Calculated properties

| Formula | Space group | Method | Calculated band-gap energy [eV] |
|---|---|---|---|
| C10H6O2S2 | P2_1/c, #14 | HSE | 2.8 |
| La2AgSbS5 | Cmc21 | HSE | 0.9 |